Computed values

crystal	symmetry	case	method	remark	result
hawleyite (CdS)	-	phosphorus on the cadmium site	DD-RSH-CAM	this charge state isn't settled	distance from the P atom to its nearest neighbour, S (charge +3) 2.07 Å; displacement of the P atom from the lattice site (charge +3) 0.01 Å; distance from the P atom to its nearest neighbour, S (charge +1) 2.17 Å; displacement of the P atom from the lattice site (charge +1) 0.11 Å
1T-HfS2	P-3m1	P on S's site	r2SCAN+rVV10	this charge state isn't settled	distance from the P atom to its nearest neighbour, S (charge +3) 2.14 Å; displacement of the P atom from the lattice site (charge +3) 1.69 Å; distance from the P atom to its nearest neighbour, Hf (charge 0) 2.58 Å; displacement of the P atom from the lattice site (charge 0) 0.06 Å